Q: What does WC give for ilmenite CdSnO3 (space group R-3)?
A: The average volume per atom is 13.2 Å³ per atom.

Q: What does DFT-HSE06 give for GeIn2S2Te2 (space group Pmm2) (at 0.5 GPa)?
A: The average volume per atom is 25.9 Å³ per atom.

Task: estimate the DFT-r2SCAN result for Ga2AlCu4BS8 (space group C2) ((001) in-plane biaxial strain of -1.5%).
Answer: average volume per atom 17.0 Å³ per atom

Q: What does DFT-r2SCAN give for Ba2SeH2 (space group I4/mmm) (-0.8% uniaxial strain parallel to [100])?
A: The average volume per atom is 24.2 Å³ per atom.

Task: estimate the DFT-PBEsol result for RbCdSbCl6 (space group P312) (+2.4% biaxial strain in the (0001) plane).
Answer: average volume per atom 32.5 Å³ per atom

Q: What does DFT-PBEsol give for MnCd3Te4 (space group R3m) (nonmagnetic calculation)?
A: The average volume per atom is 30.8 Å³ per atom.

Task: estimate the DFT-PBEsol result for ZrBiLaSrO6 (space group R3).
Answer: average volume per atom 15.7 Å³ per atom

Task: estimate the DFT-PBEsol result for TiCaCl6 (space group R-3).
Answer: average volume per atom 24.5 Å³ per atom

Task: estimate the MACE-MPA-0 (machine-learned potential) result for Re5Fe3 (space group Cmmm).
Answer: average volume per atom 13.4 Å³ per atom

Q: What does PET-OMat-S (machine-learned potential) give for Zn8Au3 (space group C2/m)?
A: The average volume per atom is 15.6 Å³ per atom.

Task: estimate the DFT-r2SCAN result for Cu4Ti3SiGe (space group P-62m).
Answer: average volume per atom 13.8 Å³ per atom

Q: What does DFT-PBEsol give for ZrTi5AlSb2 (space group Amm2)?
A: The average volume per atom is 18.5 Å³ per atom.